Relaxed structures from a DFT study of interstitial P in MgZnO2 (Pmc21)

They can include metastable forms and reference structures, such as a clean host or a free molecule. Learned potentials proposed many of the starting structures, and made any amorphous part.

A periodic cell (Mg40O80PZn40, charge +1), relaxed in r2SCAN with forces of up to 0.11 eV/Å left:
161
Lattice="13.0582 0 0 6.5291 5.614 -10.3053 6.5291 11.228 5.1527" pbc="T T T"
Mg 6.524 4.649 -7.762
Mg 13.08 4.645 -7.794
Mg 16.328 4.637 -7.788
Zn 14.683 7.423 -7.824
Zn 11.403 7.471 -7.76
Mg 12.966 10.295 -7.808
Mg 9.797 4.678 -7.724
Zn 8.169 7.497 -7.735
Zn 17.945 7.47 -7.734
Mg 9.746 10.263 -7.743
Mg 16.274 10.254 -7.686
Mg 19.533 10.255 -7.677
O 14.579 9.325 -7.315
O 6.533 6.525 -7.175
O 13.042 6.515 -7.199
O 16.31 6.51 -7.181
O 11.374 9.355 -7.175
O 9.784 6.542 -7.118
O 21.182 9.369 -7.123
O 13.07 12.132 -7.115
O 19.556 12.131 -7.077
O 22.845 12.121 -7.088
O 17.898 9.34 -7.035
O 16.318 12.114 -7.029
Zn 14.326 9.296 -5.418
Zn 4.898 3.746 -5.171
Zn 8.175 3.733 -5.165
Zn 14.691 3.745 -5.175
Zn 11.445 3.751 -5.168
Mg 6.613 6.458 -5.206
Mg 9.79 6.544 -5.154
Mg 12.997 6.496 -5.235
Mg 16.316 6.529 -5.206
Zn 11.292 9.317 -5.198
Zn 17.964 15.048 -5.15
Zn 21.23 14.95 -5.207
Zn 24.486 14.973 -5.167
Zn 18.098 9.102 -5.071
Zn 8.149 9.338 -5.14
Mg 9.793 12.162 -5.111
Mg 13.05 12.2 -5.149
Mg 19.554 12.168 -5.094
Mg 16.344 12.388 -5.087
Zn 14.695 15.003 -5.122
O 14.613 7.363 -4.655
O 6.548 4.635 -4.551
O 16.318 4.671 -4.567
O 18.041 7.222 -4.579
O 11.418 7.449 -4.58
O 8.169 7.452 -4.567
O 12.858 10.325 -4.607
O 11.417 13.106 -4.57
O 21.212 13.089 -4.582
O 13.044 15.94 -4.579
O 19.637 15.948 -4.615
O 22.846 15.934 -4.627
O 9.805 4.677 -4.546
O 13.065 4.68 -4.543
O 9.74 10.298 -4.514
O 19.566 10.267 -4.521
O 14.654 13.133 -4.508
O 18.008 13.215 -4.523
O 16.324 15.96 -4.545
P 15.99 9.606 -4.017
O 16.633 11.029 -3.728
Zn 14.715 7.337 -2.686
Mg 13.123 10.27 -2.675
Zn 4.879 1.886 -2.609
Zn 14.709 1.895 -2.588
Mg 6.521 4.682 -2.585
Mg 9.799 4.683 -2.574
Mg 13.062 4.678 -2.581
Mg 16.332 4.654 -2.602
Zn 8.155 7.488 -2.578
Zn 11.436 7.481 -2.595
Zn 17.951 7.526 -2.61
O 15.053 9.435 -2.559
Mg 9.848 10.249 -2.552
Zn 11.462 13.078 -2.573
Zn 21.228 13.083 -2.572
Zn 8.1 1.932 -2.491
Zn 11.522 1.939 -2.483
Mg 19.617 10.267 -2.545
Zn 14.749 13.112 -2.514
Zn 17.946 13.143 -2.532
O 4.895 3.756 -2.008
O 8.166 3.811 -1.964
O 14.69 3.776 -1.988
O 16.335 6.53 -1.98
O 6.527 6.553 -1.974
O 9.809 6.554 -1.966
O 13.086 6.563 -1.954
O 8.204 9.367 -1.966
O 11.527 9.361 -1.986
O 9.816 12.133 -1.993
O 13.112 12.103 -1.981
O 19.582 12.145 -1.959
O 11.428 14.969 -2.017
O 14.685 15.019 -1.994
O 17.98 15.044 -1.991
O 21.229 14.973 -2.022
O 11.431 3.814 -1.941
O 18.081 9.334 -1.787
Mg 16.555 10.544 -1.702
O 16.352 12.463 -1.578
Mg 9.806 0.969 -0.069
Mg 3.257 0.978 -0.022
Mg 6.519 0.986 -0.01
Mg 13.069 0.986 0.045
Zn 4.872 3.749 -0.025
Zn 8.158 3.786 0.021
Zn 11.409 3.783 0.038
Zn 14.672 3.758 -0.003
Mg 6.54 6.571 -0.019
Mg 9.797 6.578 0.005
Mg 13.053 6.556 0.018
Mg 16.339 6.553 -0.016
Zn 11.437 9.339 -0.004
Zn 8.2 9.354 0.017
Mg 9.805 12.182 -0.018
Mg 13.062 12.194 -0.007
Mg 19.619 12.2 0.02
Zn 18.158 9.265 0.172
Mg 16.338 12.388 0.353
O 8.178 1.871 0.5
Zn 14.695 9.332 0.472
O 16.364 10.348 0.462
O 1.644 1.887 0.593
O 4.886 1.873 0.567
O 11.414 1.883 0.576
O 3.248 4.701 0.599
O 6.499 4.708 0.554
O 14.704 7.447 0.605
O 8.166 7.475 0.612
O 11.433 7.472 0.617
O 9.833 10.31 0.596
O 13.073 10.315 0.613
O 11.428 13.081 0.559
O 21.251 13.095 0.581
O 9.787 4.723 0.653
O 13.049 4.702 0.655
O 17.957 7.416 0.654
O 19.671 10.349 0.691
O 14.61 13.129 0.695
O 18.067 13.149 0.705
Zn 4.895 7.448 2.638
Zn 8.171 7.468 2.599
Zn 11.401 7.473 2.607
Mg 9.8 10.277 2.569
Mg 13.022 10.303 2.619
Mg 16.384 10.294 2.566
Zn 14.673 7.404 2.654
Mg 6.588 10.296 2.656
O 14.716 9.368 3.029
O 17.984 9.365 3.124
O 16.343 12.175 3.077
O 8.2 9.345 3.194
O 11.419 9.362 3.161
O 9.794 12.147 3.163
O 13.025 12.157 3.187
O 19.633 12.164 3.236

A periodic cell (Mg40O80PZn40, charge +3), relaxed in r2SCAN:
161
Lattice="13.0582 0 0 6.5291 5.614 -10.3053 6.5291 11.228 5.1527" pbc="T T T"
O 6.528 6.397 -7.953
Zn 8.293 7.592 -7.876
Zn 17.822 7.589 -7.876
Mg 13.058 10.253 -7.848
Mg 9.724 4.73 -7.741
Mg 13.056 4.673 -7.708
Mg 16.389 4.73 -7.738
Zn 11.437 7.489 -7.74
Zn 14.678 7.487 -7.736
Mg 9.781 10.299 -7.704
Mg 16.334 10.296 -7.705
Mg 19.585 10.281 -7.729
O 5.304 4.219 -7.234
O 7.752 4.219 -7.237
O 11.433 9.386 -7.18
O 14.682 9.384 -7.179
O 13.058 12.12 -7.191
O 13.056 6.545 -7.13
O 9.772 6.573 -7.127
O 16.342 6.572 -7.124
O 17.962 9.36 -7.123
O 21.21 9.363 -7.123
O 19.587 12.144 -7.112
O 16.298 12.166 -7.093
O 22.876 12.17 -7.094
P 6.529 5.257 -6.865
Zn 14.838 15.057 -5.397
Zn 24.331 15.056 -5.397
Mg 13.058 12.143 -5.26
Zn 11.434 3.752 -5.157
Zn 14.675 3.75 -5.155
Mg 9.781 6.605 -5.157
Mg 13.057 6.603 -5.166
Mg 16.331 6.603 -5.155
Zn 11.426 9.377 -5.193
Zn 14.698 9.376 -5.192
Zn 17.986 14.99 -5.161
Zn 21.196 14.989 -5.16
Zn 17.971 9.349 -5.135
Zn 8.144 9.352 -5.135
Mg 16.311 12.223 -5.142
Mg 19.587 12.193 -5.148
Mg 22.864 12.223 -5.143
Zn 4.891 3.717 -4.855
Zn 8.162 3.714 -4.861
O 13.056 15.739 -4.923
O 9.772 4.711 -4.583
O 13.056 4.725 -4.591
O 16.337 4.71 -4.58
O 11.421 7.507 -4.581
O 14.693 7.506 -4.579
O 13.061 10.344 -4.551
O 17.94 13.11 -4.56
O 21.236 13.109 -4.559
O 16.323 15.927 -4.55
Mg 6.529 6.424 -4.515
O 8.162 7.479 -4.516
O 17.951 7.476 -4.516
O 19.586 10.325 -4.537
O 9.81 10.351 -4.545
O 16.308 10.352 -4.543
O 19.59 15.93 -4.53
O 22.852 15.931 -4.547
O 11.555 13.208 -4.417
O 14.56 13.206 -4.416
O 6.528 4.469 -4.186
Mg 13.057 14.459 -3.486
Zn 4.872 1.814 -2.575
Zn 8.183 1.814 -2.573
Mg 9.823 4.658 -2.583
Mg 13.056 4.68 -2.616
Mg 16.287 4.657 -2.579
Zn 11.432 7.484 -2.595
Zn 14.679 7.481 -2.592
Mg 9.729 10.191 -2.578
Mg 13.057 10.183 -2.599
Mg 16.386 10.189 -2.577
Mg 19.585 10.285 -2.568
Zn 11.293 12.628 -2.575
Zn 14.821 12.62 -2.577
Zn 18.017 13.148 -2.588
Zn 21.157 13.149 -2.587
Zn 11.467 1.864 -2.54
Zn 14.653 1.864 -2.538
Zn 8.22 7.492 -2.511
Zn 17.89 7.486 -2.512
Mg 6.528 4.511 -2.234
O 6.528 6.487 -2.109
O 4.798 3.676 -1.954
O 8.257 3.675 -1.955
O 11.445 3.764 -2.03
O 14.666 3.763 -2.026
O 9.823 6.517 -1.975
O 13.055 6.548 -1.981
O 16.287 6.515 -1.972
O 8.119 9.348 -1.964
O 17.996 9.344 -1.965
O 11.406 9.383 -2.006
O 14.707 9.382 -2.007
O 13.057 12.173 -1.985
O 19.587 12.162 -1.956
O 17.881 15.018 -2.003
O 21.29 15.018 -2.001
O 9.666 12.082 -1.932
O 16.448 12.08 -1.933
Mg 3.287 0.951 -0.073
Mg 9.772 0.953 -0.073
Zn 11.447 3.775 -0.056
Zn 14.669 3.773 -0.05
Mg 6.529 6.57 -0.097
Mg 6.53 0.948 -0.016
Zn 4.81 3.711 0.046
Zn 8.251 3.711 0.044
Mg 9.819 6.554 -0.009
Mg 13.057 6.566 -0.002
Mg 16.296 6.554 -0.007
Zn 11.427 9.325 -0.012
Zn 14.689 9.325 -0.014
Zn 8.133 9.354 0.027
Zn 17.983 9.354 0.025
Mg 13.057 12.149 0.037
Mg 16.388 12.154 0.05
Mg 19.587 12.191 0.024
Mg 13.057 0.891 0.115
Mg 9.727 12.154 0.051
O 6.531 4.671 0.445
O 1.681 1.884 0.484
O 11.378 1.886 0.483
O 8.156 7.439 0.507
O 17.959 7.439 0.507
O 9.799 10.279 0.549
O 16.316 10.279 0.547
O 11.402 13.043 0.523
O 14.713 13.042 0.524
O 4.896 1.831 0.583
O 8.162 1.832 0.584
O 3.233 4.705 0.635
O 9.826 4.705 0.634
O 13.058 4.7 0.609
O 11.429 7.466 0.601
O 14.685 7.466 0.6
O 13.058 10.287 0.581
O 19.587 10.325 0.626
O 17.971 13.116 0.605
O 21.203 13.115 0.607
Zn 4.894 7.429 2.471
Zn 8.165 7.427 2.471
Mg 9.83 10.239 2.492
Mg 16.284 10.242 2.49
Zn 11.43 7.474 2.585
Zn 14.683 7.477 2.583
Mg 13.057 10.244 2.558
Mg 6.528 10.275 2.607
O 8.199 9.311 3.009
O 17.914 9.314 3.008
O 9.779 12.091 3.118
O 13.056 12.13 3.143
O 16.338 12.092 3.117
O 11.429 9.359 3.166
O 14.686 9.36 3.166
O 19.588 12.13 3.236

A periodic cell (Mg40O80PZn40, charge +5), relaxed in r2SCAN:
161
Lattice="13.0582 0 0 6.5291 5.614 -10.3053 6.5291 11.228 5.1527" pbc="T T T"
Mg 13.058 10.271 -7.964
Mg 9.787 10.322 -7.758
Mg 16.331 10.323 -7.759
Mg 9.745 4.708 -7.723
Mg 13.058 4.663 -7.695
Mg 16.372 4.709 -7.723
Zn 11.44 7.495 -7.744
Zn 14.679 7.493 -7.741
Zn 8.288 7.58 -7.746
Zn 17.829 7.582 -7.749
Mg 19.588 10.319 -7.713
O 11.445 9.404 -7.261
O 14.671 9.404 -7.262
O 13.061 12.122 -7.29
O 5.295 4.108 -7.231
O 7.764 4.107 -7.23
O 13.058 6.551 -7.154
O 16.296 12.188 -7.152
O 22.881 12.188 -7.152
O 9.793 6.551 -7.114
O 16.326 6.552 -7.115
O 17.954 9.395 -7.139
O 21.221 9.395 -7.137
O 19.588 12.178 -7.111
O 6.53 6.362 -6.885
P 6.53 4.848 -6.663
Mg 13.058 12.145 -5.352
Zn 14.809 15.109 -5.39
Zn 24.361 15.111 -5.389
Zn 11.454 3.766 -5.154
Zn 14.657 3.765 -5.154
Mg 13.058 6.618 -5.178
Mg 16.29 6.644 -5.15
Zn 11.436 9.41 -5.249
Zn 14.676 9.411 -5.249
Zn 17.937 9.451 -5.152
Mg 19.588 12.232 -5.151
Mg 16.301 12.264 -5.201
Mg 22.875 12.264 -5.2
Zn 17.979 15.001 -5.156
Zn 21.198 14.997 -5.159
O 6.531 4.684 -5.08
Mg 9.826 6.646 -5.149
Zn 8.18 9.454 -5.148
O 13.058 15.827 -4.784
O 13.057 4.746 -4.565
Mg 6.53 6.728 -4.573
O 11.448 7.556 -4.599
O 14.669 7.556 -4.601
O 9.847 10.404 -4.575
O 13.057 10.372 -4.596
O 16.27 10.402 -4.579
O 19.586 10.355 -4.555
O 17.926 13.121 -4.568
O 21.25 13.12 -4.566
Zn 4.734 3.659 -4.528
Zn 8.325 3.658 -4.531
O 9.82 4.778 -4.526
O 16.295 4.777 -4.527
O 8.232 7.57 -4.542
O 17.885 7.567 -4.544
O 11.568 13.225 -4.477
O 14.548 13.225 -4.478
O 16.311 15.924 -4.522
O 19.589 15.922 -4.507
O 22.861 15.926 -4.521
Mg 13.058 14.369 -3.542
Zn 11.451 1.878 -2.57
Zn 14.66 1.879 -2.567
Mg 13.056 4.688 -2.586
Zn 11.463 7.534 -2.613
Zn 14.648 7.532 -2.615
Mg 9.741 10.223 -2.609
Mg 13.056 10.215 -2.645
Mg 16.374 10.22 -2.614
Mg 19.586 10.321 -2.582
Zn 11.282 12.618 -2.647
Zn 14.829 12.611 -2.65
Zn 18.006 13.151 -2.602
Zn 21.168 13.155 -2.599
Zn 4.877 1.73 -2.513
Zn 8.181 1.723 -2.521
Mg 9.896 4.724 -2.523
Mg 16.216 4.723 -2.524
Zn 8.273 7.545 -2.542
Zn 17.839 7.54 -2.546
O 6.529 6.511 -2.265
O 4.842 3.718 -2.209
O 8.216 3.712 -2.209
O 11.459 3.747 -1.97
O 14.655 3.748 -1.967
O 9.846 6.572 -1.971
O 13.056 6.562 -1.985
O 16.265 6.572 -1.972
O 8.126 9.385 -1.995
O 11.414 9.424 -2.018
O 14.7 9.424 -2.021
O 17.989 9.381 -1.998
O 13.056 12.228 -2.035
O 19.587 12.193 -1.972
O 17.889 15.015 -1.98
O 21.286 15.017 -1.979
Mg 6.53 4.601 -1.926
O 9.682 12.103 -1.938
O 16.432 12.1 -1.944
Mg 6.53 6.696 -0.166
Mg 3.239 0.945 -0.002
Mg 6.531 0.929 0.024
Mg 9.819 0.947 -0.004
Mg 13.058 0.912 0
Zn 4.756 3.689 -0.022
Zn 8.295 3.69 -0.027
Zn 11.487 3.742 0.005
Zn 14.632 3.739 0.008
Mg 9.837 6.604 -0.01
Mg 13.058 6.592 -0.005
Mg 16.279 6.603 -0.011
Zn 8.155 9.407 -0.011
Zn 11.433 9.362 -0.025
Zn 14.686 9.363 -0.029
Zn 17.959 9.402 -0.016
Mg 9.743 12.166 0.029
Mg 13.058 12.155 -0.016
Mg 16.375 12.164 0.024
Mg 19.587 12.227 -0.002
O 6.525 4.697 0.184
O 4.883 1.858 0.545
O 8.177 1.86 0.547
O 8.163 7.483 0.468
O 17.954 7.48 0.468
O 1.605 1.841 0.63
O 11.453 1.843 0.628
O 3.238 4.71 0.556
O 9.817 4.708 0.554
O 13.059 4.724 0.628
O 11.44 7.502 0.596
O 14.677 7.503 0.594
O 9.804 10.308 0.565
O 13.059 10.316 0.578
O 16.313 10.308 0.562
O 19.585 10.35 0.565
O 11.431 13.033 0.574
O 14.688 13.031 0.57
O 17.952 13.133 0.598
O 21.222 13.133 0.601
Zn 4.896 7.471 2.44
Zn 8.169 7.473 2.44
Mg 9.819 10.26 2.508
Mg 16.298 10.257 2.505
Mg 19.587 10.292 2.521
Zn 11.44 7.509 2.575
Zn 14.676 7.505 2.572
Mg 13.059 10.237 2.552
O 8.174 9.344 3.019
O 17.942 9.342 3.021
O 11.421 9.385 3.176
O 14.696 9.383 3.174
O 9.751 12.112 3.183
O 13.058 12.111 3.198
O 16.364 12.108 3.182
O 19.585 12.138 3.185

A periodic cell (Mg40O80PZn40, atomic moments summing to 0.6 μB), relaxed in r2SCAN with forces of up to 0.15 eV/Å left:
161
Lattice="13.0582 0 0 6.5291 5.614 -10.3053 6.5291 11.228 5.1527" pbc="T T T"
Mg 6.539 4.68 -7.654
Mg 9.802 4.672 -7.733
Mg 13.047 4.671 -7.734
Mg 16.313 4.68 -7.653
Zn 8.147 7.476 -7.681
Zn 11.428 7.503 -7.734
Zn 14.704 7.474 -7.679
Zn 17.953 7.495 -7.668
Mg 9.782 10.258 -7.695
Mg 13.07 10.259 -7.695
Mg 16.32 10.282 -7.698
Mg 19.589 10.282 -7.698
O 6.52 6.547 -7.051
O 9.806 6.536 -7.126
O 13.046 6.534 -7.124
O 11.426 9.373 -7.106
O 14.702 9.357 -7.122
O 17.954 9.387 -7.109
O 21.207 9.358 -7.122
O 16.313 12.163 -7.124
O 19.6 12.164 -7.126
O 16.331 6.546 -7.049
O 13.147 12.055 -6.913
O 22.766 12.054 -6.914
Zn 4.897 3.706 -5.173
Mg 9.808 6.588 -5.161
Mg 13.043 6.587 -5.159
Mg 16.322 12.203 -5.156
Mg 19.587 12.203 -5.157
Zn 17.95 14.984 -5.156
Zn 8.178 3.798 -5.14
Zn 11.425 3.809 -5.13
Zn 14.673 3.8 -5.141
Mg 6.519 6.593 -5.063
Mg 16.333 6.593 -5.062
Zn 8.164 9.374 -5.143
Zn 11.422 9.362 -5.115
Zn 14.679 9.372 -5.142
Zn 17.951 9.364 -5.115
Zn 14.68 14.972 -5.133
Zn 21.229 14.971 -5.129
Mg 9.742 12.135 -4.973
Mg 13.11 12.135 -4.973
Zn 24.482 15.011 -5.02
O 6.51 4.681 -4.6
O 16.342 4.681 -4.6
O 8.189 7.494 -4.589
O 14.663 7.492 -4.587
O 16.309 10.337 -4.551
O 19.595 10.338 -4.55
O 11.426 13.067 -4.557
O 17.955 13.101 -4.567
O 9.794 4.736 -4.51
O 13.056 4.735 -4.508
O 11.425 7.476 -4.534
O 17.955 7.511 -4.482
O 14.722 13.109 -4.501
O 21.188 13.108 -4.503
O 13.077 15.927 -4.47
O 16.323 15.923 -4.547
O 19.583 15.922 -4.548
O 22.831 15.928 -4.469
O 9.791 10.261 -4.444
O 13.055 10.262 -4.445
Mg 6.537 4.581 -2.652
Mg 16.316 4.578 -2.653
Zn 4.896 1.846 -2.552
Zn 8.235 7.52 -2.619
Zn 11.428 7.493 -2.551
Zn 14.625 7.517 -2.616
Mg 16.306 10.304 -2.589
Mg 19.602 10.304 -2.588
Zn 17.956 13.121 -2.583
Zn 8.172 1.862 -2.549
Zn 11.427 1.882 -2.538
Zn 14.68 1.86 -2.547
Mg 9.795 4.675 -2.537
Mg 13.056 4.674 -2.535
Mg 9.789 10.249 -2.485
Mg 13.062 10.249 -2.486
Zn 11.428 13.085 -2.542
Zn 14.706 13.124 -2.53
Zn 21.205 13.127 -2.532
Zn 17.958 7.459 -2.445
O 6.649 6.464 -2.166
O 16.209 6.461 -2.165
O 4.898 3.744 -1.988
O 8.169 3.747 -1.962
O 14.683 3.746 -1.961
O 14.716 9.365 -1.95
O 17.954 9.428 -2.01
O 9.784 12.148 -1.956
O 13.069 12.146 -1.954
O 19.577 12.172 -1.95
O 11.426 14.967 -2.003
O 14.713 15.003 -1.965
O 17.954 14.997 -1.968
O 21.196 15.004 -1.966
O 11.425 3.765 -1.95
O 9.809 6.542 -1.924
O 13.045 6.542 -1.923
O 8.135 9.366 -1.949
O 11.426 9.36 -1.921
O 16.336 12.171 -1.95
Mg 6.789 6.322 -0.222
Mg 16.07 6.321 -0.222
O 4.9 6.782 -0.205
Zn 17.951 9.821 -0.087
Mg 9.808 0.938 0.044
Mg 13.044 0.937 0.045
Mg 3.263 0.955 0.02
Mg 6.534 0.954 0.018
Zn 8.221 3.672 0.029
Zn 11.427 3.735 0.039
Zn 14.636 3.67 0.031
Zn 4.9 3.759 0.008
Mg 9.827 6.587 0.045
Mg 13.028 6.584 0.045
Zn 8.111 9.361 0.04
Zn 14.742 9.356 0.038
Mg 9.784 12.186 0.028
Mg 13.071 12.184 0.03
Mg 16.294 12.329 0.012
Mg 19.618 12.33 0.011
Zn 11.43 9.38 0.064
O 1.619 1.816 0.63
O 8.177 1.817 0.631
O 4.899 1.863 0.587
O 11.426 1.859 0.642
O 3.211 4.599 0.64
O 6.588 4.601 0.64
O 9.801 4.707 0.63
O 13.054 4.705 0.629
O 14.706 7.448 0.591
O 8.151 7.451 0.592
O 11.428 7.498 0.633
O 9.773 10.31 0.62
O 13.083 10.309 0.622
O 16.233 10.509 0.641
O 19.674 10.509 0.64
O 11.427 13.069 0.606
O 14.654 13.161 0.619
O 17.956 13.159 0.62
O 21.258 13.162 0.619
P 17.957 7.893 0.965
Zn 8.106 7.462 2.598
Zn 11.428 7.491 2.615
Zn 14.751 7.464 2.597
Mg 9.773 10.263 2.594
Mg 13.08 10.263 2.597
Mg 16.338 10.292 2.607
Mg 19.571 10.291 2.606
Zn 4.898 7.37 3.126
O 8.138 9.352 3.178
O 11.426 9.383 3.166
O 14.715 9.352 3.18
O 9.786 12.138 3.198
O 13.066 12.138 3.197
O 16.328 12.162 3.231
O 19.582 12.161 3.231
O 17.954 9.423 3.312

A periodic cell (Mg40O80PZn40, charge +2, atomic moments summing to 0.7 μB), relaxed in r2SCAN:
161
Lattice="13.0582 0 0 6.5291 5.614 -10.3053 6.5291 11.228 5.1527" pbc="T T T"
O 10.304 6.05 -7.851
Zn 11.679 7.577 -7.87
Zn 7.777 7.687 -7.803
Mg 16.275 10.307 -7.796
Mg 13.089 4.648 -7.717
Mg 16.345 4.663 -7.706
Mg 6.481 4.784 -7.718
Zn 14.7 7.499 -7.738
Zn 17.801 7.555 -7.726
Mg 9.771 10.268 -7.71
Mg 13.034 10.287 -7.715
Mg 19.538 10.352 -7.683
O 14.674 9.384 -7.152
O 16.303 12.165 -7.164
O 8.454 4.556 -7.082
O 13.107 6.52 -7.105
O 16.275 6.526 -7.1
O 19.383 6.607 -7.052
O 11.404 9.336 -7.129
O 17.899 9.428 -7.148
O 21.163 9.429 -7.096
O 22.844 12.134 -7.107
O 13.051 12.154 -7.131
O 19.563 12.203 -7.101
P 9.13 6.031 -6.821
Zn 18.117 14.913 -5.37
Zn 14.593 14.965 -5.281
Zn 14.703 3.753 -5.153
Mg 13.042 12.187 -5.172
Mg 16.335 12.2 -5.206
Zn 4.888 3.748 -5.123
Zn 11.458 3.738 -5.139
Mg 6.452 6.632 -5.078
Mg 13.04 6.579 -5.14
Mg 16.282 6.586 -5.137
Zn 8.144 9.364 -5.098
Zn 11.412 9.353 -5.132
Zn 14.675 9.368 -5.15
Zn 17.914 9.385 -5.146
Mg 19.588 12.193 -5.135
Mg 22.849 12.183 -5.139
Zn 21.25 14.97 -5.132
Zn 24.476 14.977 -5.144
Zn 8.2 3.795 -4.877
O 16.354 15.766 -4.922
O 6.543 4.731 -4.551
O 16.329 4.716 -4.551
O 14.661 7.5 -4.551
O 11.43 13.096 -4.563
O 19.586 15.919 -4.55
O 13.069 4.707 -4.549
O 11.437 7.497 -4.492
O 17.882 7.523 -4.522
O 9.786 10.309 -4.533
O 13.044 10.331 -4.533
O 19.553 10.324 -4.541
O 16.29 10.358 -4.543
O 14.698 13.119 -4.53
O 17.939 13.12 -4.539
O 21.221 13.09 -4.548
O 13.072 15.93 -4.515
O 22.867 15.936 -4.527
O 8.059 7.526 -4.412
O 9.863 4.608 -4.35
Mg 9.755 6.569 -4.33
Mg 16.608 15.304 -3.091
Zn 14.689 12.689 -2.666
Zn 8.167 1.839 -2.587
Zn 11.452 1.854 -2.588
Zn 14.712 1.865 -2.564
Mg 13.074 4.643 -2.581
Mg 6.499 4.661 -2.559
Mg 16.304 4.664 -2.583
Zn 14.688 7.49 -2.572
Mg 13.022 10.245 -2.553
Mg 16.347 10.223 -2.582
Mg 19.6 10.24 -2.567
Mg 9.791 10.286 -2.557
Zn 18.086 12.957 -2.559
Zn 11.402 13.123 -2.587
Zn 21.255 13.1 -2.559
Zn 4.879 1.863 -2.549
Zn 11.533 7.537 -2.479
Zn 17.9 7.477 -2.538
Mg 9.828 4.539 -2.375
Zn 8.013 7.545 -2.421
O 9.778 6.525 -2.143
O 8.115 3.719 -1.992
O 14.694 3.747 -1.977
O 4.876 3.762 -2.016
O 14.686 9.384 -2.002
O 17.966 9.358 -1.974
O 13.036 12.149 -1.961
O 16.358 12.136 -1.971
O 9.822 12.15 -1.952
O 18.059 14.824 -1.964
O 11.481 14.99 -1.97
O 21.251 14.975 -1.987
O 11.496 3.705 -1.923
O 6.457 6.505 -1.925
O 13.084 6.504 -1.946
O 16.288 6.524 -1.944
O 8.176 9.398 -1.938
O 11.403 9.385 -1.938
O 19.673 12.083 -1.946
Mg 6.565 0.935 -0.067
Mg 9.782 6.583 -0.103
Mg 13.048 0.949 -0.038
Mg 9.802 0.953 -0.013
Zn 8.11 3.731 0.014
Zn 4.874 3.779 -0.043
Zn 14.695 3.757 -0.009
Mg 6.488 6.562 0.038
Mg 13.076 6.554 0.018
Mg 16.303 6.564 0.027
Zn 14.705 9.349 -0.01
Zn 17.947 9.352 0.012
Mg 9.803 12.195 0.023
Mg 13.048 12.201 0.019
Mg 16.351 12.18 0.018
Mg 19.623 12.181 0.021
Mg 3.297 0.921 0.081
Zn 11.471 3.731 0.052
Zn 8.171 9.398 0.052
Zn 11.404 9.388 0.072
O 4.965 1.897 0.491
O 9.782 4.707 0.508
O 8.158 7.465 0.514
O 11.41 7.457 0.508
O 14.706 13.118 0.526
O 11.43 1.847 0.604
O 1.613 1.856 0.609
O 8.169 1.852 0.578
O 3.256 4.69 0.629
O 6.509 4.694 0.626
O 14.682 7.484 0.612
O 17.929 7.479 0.611
O 13.081 10.323 0.55
O 16.318 10.315 0.604
O 19.567 10.309 0.591
O 11.433 13.107 0.604
O 17.978 13.074 0.586
O 21.236 13.107 0.602
O 13.076 4.696 0.659
O 9.789 10.34 0.666
Zn 8.14 7.466 2.499
Zn 11.407 7.457 2.492
Mg 13.108 10.266 2.503
Mg 19.554 10.272 2.538
Zn 4.87 7.491 2.593
Zn 14.695 7.496 2.599
Mg 16.327 10.27 2.575
Mg 9.785 10.289 2.655
O 11.476 9.346 3.01
O 8.112 9.336 3.076
O 13.072 12.124 3.121
O 14.704 9.375 3.184
O 17.949 9.37 3.183
O 19.6 12.125 3.167
O 9.793 12.167 3.237
O 16.33 12.15 3.162
